According to r²SCAN with HSE06 band edges, substitutional boron (BC) in carbon (No. 227) (at the allowed chemical potentials that minimize its formation energy) has a midgap formation energy of -0.37 eV. At the r²SCAN+rVV10 level, Ba₆PN₂ (No. 12) shows a computed minimum direct energy gap of 0.32 eV.